Calculated properties

compound; space group; method; remark; result
chalcopyrite BeGeAs2; -; r²SCAN; -; formation energy -0.25 eV atom⁻¹
Nb4Co3Ir5; P2/m, no. 10; r²SCAN; doubtful; volume per atom 14.8 Å³/atom